First-principles data

formula  case  theory  remark  shortest donor-H-to-acceptor distance in O-H···N hydrogen bonds from the adsorbate [angstrom]  maximum change in O–H bond length upon adsorption [angstrom]  maximum change in C–O bond length upon adsorption [angstrom]  largest-magnitude change in C-C bond length on adsorption (signed) [angstrom]
acetic acid adsorbed on GaN(10-10), with one NH2 on each top Ga and one H on each top N  adsorbed as the whole molecule, 1.01 per square nanometre  r2SCAN+rVV10  at best metastable, as a reacted form is lower in r2SCAN+rVV10  1.43  0.148  -0.057  0.008